compound & symmetry & case & method & result \\
\hline
double perovskite strontium copper tellurate & - & point defect $\mathrm{V_{Sr}}^{0}$, under strontium-rich conditions & DFT (r2SCAN) & defect formation energy 8.54 eV \\
monoclinic Au$_{2}$Ba$_{8}$NiPd(10$\bar{1}$) slab & P2/m & outermost layer 2 Ba, subsurface 2 Ba and NiPdAu$_{2}$ & DFT (r2SCAN) & surface energy 0.37 J/m2 \\